compound  symmetry  system  theory  result  measured
spinel MgRh2O4  Fd-3m  -  r²SCAN+rVV10  density ρ 6.31 g/cc; decomposition energy (negative if stable) 12 meV per atom; atomization energy per atom 5.08 eV atom⁻¹  -
α-BeSO4  -  -  r²SCAN+rVV10  density ρ 2.58 g/cc; decomposition energy (negative if stable) -174 meV per atom; atomization energy per atom 5.08 eV atom⁻¹  density = 2.44 g/cm³ (α, tetragonal)
trigonal Hg2Cd3  P-3m1, no. 164  -  r²SCAN+rVV10  density ρ 11.08 g/cc; atomization energy per atom 1.07 eV atom⁻¹; DOS at EF 0.30 per eV per atom  -
CO2-V  -  -  r2SCAN meta-GGA  density ρ 3.22 g/cc; decomposition energy (negative if stable) 412 meV per atom; atomization energy per atom 5.38 eV atom⁻¹  CO2 (solid, Pa-3): density = 1.56 g/cm³ (solid)
cubic LaMgPd2  Fm-3m, no. 225  -  r2SCAN meta-GGA  density ρ 7.37 g/cc; atomization energy per atom 4.12 eV atom⁻¹; DOS at EF 0.522 per eV per atom  -
rhombohedral BaCaO2  R-3m, no. 166  -  r2SCAN meta-GGA  density ρ 5.03 g/cc; decomposition energy (negative if stable) 100 meV per atom; atomization energy per atom 5.34 eV atom⁻¹  -
LiLaSb  I4/mmm  -  r2SCAN meta-GGA  density ρ 5.30 g/cc; decomposition energy (negative if stable) 55 meV per atom; atomization energy per atom 3.71 eV atom⁻¹; DOS at EF 0.59 per eV per atom  -
cubic Sr2PdAu  Fm-3m, no. 225  -  r2SCAN meta-GGA  density ρ 7.48 g/cc; decomposition energy (negative if stable) 71 meV per atom; atomization energy per atom 3.44 eV atom⁻¹; DOS at EF 0.53 per eV per atom  -
trigonal LaGeI  P-3m1, no. 164  -  r²SCAN+rVV10  density ρ 5.78 g/cc; decomposition energy (negative if stable) 9 meV per atom; atomization energy per atom 4.54 eV atom⁻¹; DOS at EF 0.36 per eV per atom  -
α-CdSO4  Pmn21  -  r2SCAN meta-GGA  density ρ 4.71 g/cc; decomposition energy (negative if stable) -92 meV per atom; atomization energy per atom 4.10 eV atom⁻¹  density = 4.69 g/cm³ (293 K)
trigonal BeGaPTe  P3m1, no. 156  -  r²SCAN+rVV10  density ρ 4.64 g/cc; decomposition energy (negative if stable) 28 meV per atom; atomization energy per atom 3.70 eV atom⁻¹  -
Hf2Cd  I4/mmm  no spin  r²SCAN+rVV10  density ρ 12.16 g/cc; atomization energy per atom 5.00 eV atom⁻¹; DOS at EF 0.78 per eV per atom  -
tetragonal PrNiGe  I41md, no. 109  -  DFT (PBEsol)  density ρ 7.57 g/cc; DOS at EF 0.78 per eV per atom  -
orthorhombic AcRhGe  Pnma, no. 62  -  r2SCAN meta-GGA  density ρ 10.06 g/cc; decomposition energy (negative if stable) 145 meV per atom; atomization energy per atom 5.09 eV atom⁻¹; DOS at EF 0.42 per eV per atom  -
triclinic HgVO3  P-1, no. 2  -  r²SCAN+rVV10  density ρ 7.09 g/cc; decomposition energy (negative if stable) -22 meV per atom; atomization energy per atom 4.76 eV atom⁻¹  -
spinel MgGa2O4  Fd-3m, no. 227  -  r2SCAN meta-GGA  density ρ 5.22 g/cc; decomposition energy (negative if stable) 14 meV per atom; atomization energy per atom 5.05 eV atom⁻¹  density = 5.33 g/cm³ (inverse spinel)
rhombohedral Na2Cd(CO3)2  R-3, no. 148  -  r2SCAN meta-GGA  density ρ 3.66 g/cc; decomposition energy (negative if stable) 6 meV per atom; atomization energy per atom 4.91 eV atom⁻¹  -
tetragonal ThPtGe2Si  I4mm, no. 107  -  r²SCAN+rVV10  density ρ 10.56 g/cc; decomposition energy (negative if stable) 122 meV per atom; atomization energy per atom 5.78 eV atom⁻¹; DOS at EF 0.32 per eV per atom  -
Ti2Ga2C  R-3m  -  r2SCAN meta-GGA  density ρ 5.54 g/cc; atomization energy per atom 5.17 eV atom⁻¹; DOS at EF 0.428 per eV per atom  -
tetragonal Ni5Al4Si6  I-4, no. 82  non-spin-polarized  r2SCAN meta-GGA  density ρ 4.67 g/cc; atomization energy per atom 4.89 eV atom⁻¹; DOS at EF 0.273 per eV per atom  -
hexagonal InTaN2  P-6m2, no. 187  -  r2SCAN meta-GGA  density ρ 9.70 g/cc; atomization energy per atom 5.51 eV atom⁻¹; DOS at EF 0.561 per eV per atom  -
hexagonal TiS2  P63mc, no. 186  -  r²SCAN+D4  density ρ 3.12 g/cc  TiS2 (P-3m1): density = 3.22 g/cm³ (293 K)
hexagonal Na6ZnS4  P63mc, no. 186  -  r2SCAN meta-GGA  density ρ 2.34 g/cc; decomposition energy (negative if stable) -19 meV per atom; atomization energy per atom 3.04 eV atom⁻¹  -
orthorhombic Li2PtSi3  Cmcm, no. 63  -  r2SCAN meta-GGA  density ρ 5.54 g/cc; decomposition energy (negative if stable) 158 meV per atom; atomization energy per atom 4.18 eV atom⁻¹; DOS at EF 0.22 per eV per atom  -